formula & case & experiment & theory & strong-absorption onset (α = 10 μm⁻¹) [eV] & reflectance at 589 nm [%] & refractive index at 589 nm & k at 589 nm & refractive index at 193 nm & k at 193 nm \\
\hline
cyclohexasulfur (S) & -2.25% biaxial strain in the (11-20) plane, other dimensions held & unstrained S (orthorhombic, Fddd): refractive index = 2.04 (at 589 nm, single value) & rev-vdW-DF2 & 2.573 & 30.06 & 3.425 & 0.087 & 1.738 & 0.629 \\